Simulation summary

Within r2SCAN+rVV10, Pt₂FeMn (I4/mmm, tetragonal) is found to have a density of 14.73 g/cm³, an energy above competing phases of 24 meV/atom, a cohesive energy of 5.68 eV/atom and a states at Fermi level of 0.38 per eV per atom.
Within r2SCAN, ThPa2Hf2P5 (R3m) is found to have a magnetic moment of 0.00 μB/atom.